DFT results

According to r2SCAN+D3(BJ)-ATM, a (11-20) slab of trigonal ZrTiNb2N4 in P3m1 (t_film = 7.5 Å) has a surface formation energy of 2.91 J m-2. At the PBEsol level, a (110) slab of tetragonal WIr in P4/mmm (t_film = 5.8 Å) shows an average DOS within approximately ±0.2 eV of the Fermi level of 0.992 states/eV per atom. At the HISS level, a neutral Cl vacancy (2-fold site) in a sheet of AgAuCl4 (36-atom cell) (remark: doubtful) shows an electron affinity χ of 5.71 eV. According to rev-vdW-DF2, monoclinic InSbS in Cm has an electron band mass of 0.18 m_0. According to PBEsol, a (10-11) film of Pt2B (thickness ~10 Å, Ni replacing the outermost Pt atoms) has an average DOS within approximately ±0.2 eV of the Fermi level of 0.396 states/eV per atom. At the MS-PBEl level, a neutral S vacancy in ZrSSe in P2/m (24-atom cell, from the pure elements) (remark: doubtful: it includes the strain energy of another functional's geometry) shows a ΔEf of 2.88 eV. At the PBEsol level, a neutral Zn vacancy (next to 3 S and 1 Se) in monoclinic Mg2Zn3S4Se in Cm (cell size N_atoms = 30) (remark: doubtful: the moment doesn't fit the electron count, so bands are partly filled on this k-mesh) shows a calculated width of the largest electronic gap close to EF of 2.023 eV and a calculated occupied-unoccupied gap of 0.000 eV. At the HISS level, Ti5Ni7 in P-3m1 shows an average DOS within approximately ±0.4 eV of the Fermi level of 0.742 states/eV per atom. At the HSE06 level, a (010) slab of monoclinic Pb3SnS4 in P2_1/m (t_film = 10.3 Å) shows an ionisation energy of 4.84 eV. At the PBEsol level, a neutral Sc vacancy in tetragonal ScCu2Si2 in I4/mmm (25-atom host supercell, chemical potentials taken from the elemental phases) shows a ΔEf of 3.91 eV. According to HSE06, a (001) slab of orthorhombic ScPtIn2 in Cmcm (t_film = 3.8 Å) has an average DOS within approximately ±0.2 eV of the Fermi level of 1.085 states/eV per atom. At the r2SCAN+SOC level, a Ga dopant on an Al site (site 2 of 4) in monoclinic Hf3NbAl8 in Cm (1 out of 24) (remark: doubtful: it includes the strain energy of another functional's geometry) shows a substitution energy of 0.05 eV.